First-principles data

shcherbinaite (V2O5), point defect Ge_O (1-fold site), 1 of 20 replaced by DFT-PBEsol → lattice parameter along the a axis 3.549 Å, lattice constant b 11.65 Å, c-axis length 4.409 Å, mean distance between the dopant and the closest atom 1.891 Å, relative change in volume per atom 2.453 %
V2Ba2O7 (No. 12), (110)-oriented surface, t_film = 18.5 Å by DFT-r2SCAN → E_vac − E_CBM 2.19 eV
α-Cu3V2O8 (P-1), Bi substituting for V, 1 in 4 by DFT-r2SCAN (remark: doubtful) → net spin magnetisation per cell 4 Bohr magnetons, largest atomic spin magnetic moment 0.692 Bohr magnetons
TiPt2Cu (P4/mmm), (110) surface, 9.1 Å film by DFT (LDA) → calculated energy gap 0.00 eV
ordered InP0.5Sb0.5 (No. 2), point defect Te_P (6-fold site), 1 of 9 replaced by OFR2 (remark: doubtful: it includes the strain energy of another functional's geometry) → energy of substitution -0.35 eV
Ir2TiScLa (No. 119), (100)-oriented surface, t_film = 4.3 Å by DFT-PBEsol → electronic density of states near the Fermi level (within about 0.2 eV) 0.928 states/eV per atom
SnAu2Sr3 (No. 123), (101)-oriented surface, t_film = 7.2 Å by DFT-r2SCAN → electronic density of states near the Fermi level (within about 0.2 eV) 0.463 states/eV per atom
HfTi6Sn4 (R-3m) by PET-OMat-S (machine-learned potential) → V/N 19.3 Å³ per atom